Computed values

With HSE06, we obtain for rock salt YS (space group No. 225) (r2SCAN-optimized geometry) a ballistic conductance per area (across the (001) plane) of 0.701 ×10¹⁵ S/m², a ballistic conductance per area (across the (110) plane) of 0.756 ×10¹⁵ S/m² and a ballistic conductance per area (across the (111) plane) of 0.776 ×10¹⁵ S/m².